formula, symmetry, system, functional, remark, result, expt.
lithium lanthanum orthosilicate, Pna21, -, HSE06, -, calculated bandgap 6.43 eV, -
Th4Ni4Si7, Cmcm, -, r²SCAN, -, total magnetic moment per atom 0.00 Bohr magnetons per atom, -
CsCaAlF6, F-43m, -, r²SCAN0, -, formation energy per atom -3.87 eV per atom, -
KFe5CrS7, Cm, -, r²SCAN, -, max. atomic moment 3.15 Bohr magnetons; magnetisation μ_0M 0.00 T; FM stabilisation energy against the most favourable competing order -169 meV per magnetic atom, -
Pb2CoTaO6, Fm-3m, -, r²SCAN, -, formation energy per atom -1.88 eV per atom, -
ScZrAs2, R-3m, -, r²SCAN, -, total magnetic moment per atom 0.00 Bohr magnetons per atom, -
Yb2CdPb, Fm-3m, -, r²SCAN, -, shear modulus 23.9 GPa; E 61 GPa, -
NaGaBr2Cl2, Cmcm, -, DD-r²SCANH with spin-orbit coupling, -, excess of the smallest direct bandgap over the fundamental bandgap at the DD-r2SCANH level 0.00 eV, -
Sr2MnOsO6, I4/m, -, r²SCAN, -, max. atomic moment 3.13 Bohr magnetons; magnetisation μ_0M 0.00 T; abs(P(E_F)) 0.0 %; FM stabilisation energy against the most favourable competing order -155.7 meV per magnetic atom, -
lithium holmium fluoride, Cmmm, -, r²SCAN+rVV10, -, formation energy per atom -3.92 eV per atom, -
(C4H4N2)(C2I2), P-1, -, r²SCAN+D4, -, formation energy per atom 0.31 eV per atom, -
MgMnAlH6, F-43m, -, r²SCAN, -, calculated density 3.12 g/cc; decomposition energy ΔE_d (compound minus competing phases) 15 meV atom⁻¹; cohesive energy (E_coh) 2.66 eV per atom, -
potassium hexafluorocobaltate(III), P21/c, "species: F2, start: crystal", r²SCAN, -, energy required to liberate one F2 molecule 5.55 eV per molecule; first-stage gravimetric F2 release capacity 6.5 %, -
potassium aurate, Immm, compare: structure, RPBE against the same structure, -, relative energy ΔE_RPBE with respect to the trial's reported lower-energy structure -51 meV atom⁻¹, -
ZrNb2O6, P42/mnm, -, PBE, -, total magnetic moment per atom 0.00 Bohr magnetons per atom, -
CsIrCl5, P2/c, -, r²SCAN+rVV10, -, max. atomic moment 0.46 Bohr magnetons; magnetisation μ_0M 0.00 T; FM stabilisation energy against the most favourable competing order -2 meV per magnetic atom, -
Cs2AgFeCl6, Fm-3m, -, r²SCAN+U+rVV10, -, formation energy per atom -1.56 eV per atom, -
Li3Mg2ZnN3, Imm2, "gap: HSE06, wavelength: 400, thickness: 500", "an independent-particle absorption spectrum (r²SCAN, shifted to HSE06's gap)", -, calculated blueshift of the optical absorption onset from the electronic band gap 0.03 eV; spread in the absorption edge across light polarizations 0.05 eV; α(400 nm) 2.60 per μm; theoretical maximum solar cell efficiency for a film 500 nm thick 4.1 %; refractive index n (λ = 400 nm) 2.51; optical anisotropy Δn (400 nm) 0.020, -
Li2RhCdIn, R-3m, -, r²SCAN, -, cell volume per atom 16.8 Å^3/atom, -
rhombohedral barium titanate, -, -, HSE06, -, calculated bandgap 3.98 eV, BaTiO3 (P4mm): band gap = 3.25 eV
CsNiO, Cmcm, -, r²SCAN, -, calculated lowest direct bandgap 0.40 eV, -
LaPd2Bi2, P4/nmm, -, r²SCAN, -, formation energy per atom -0.71 eV per atom, -
Ca2V3O8, C2/m, -, r²SCAN+U, the magnetic order is undecided, total magnetic moment per atom 0.23 Bohr magnetons per atom, -
AlCr2WO8, Imm2, -, r²SCAN+U, -, cell volume per atom 9.9 Å^3/atom, -